Q: What does r2SCAN give for Al8Ag2Cu3 (Cmmm)?
A: The mean atomic volume is 16.1 Å^3/atom.

Q: What does r2SCAN give for CuHf2B2 (Cmmm)?
A: The mean atomic volume is 12.7 Å^3/atom.